At the PBEsol on r²SCAN geometries level, an interstitial Sc atom in a-SiC:H with 42% H (averaged over the lowest-energy site in each cell) (remark: not checked against measurements; the glass is a bond-switching model; charge or spin leaves the guest in some cells; a charge between them is left out, as it didn't stay on the guest; inside a band) shows a transition level above valence band (+3/+1) of -0.31 eV.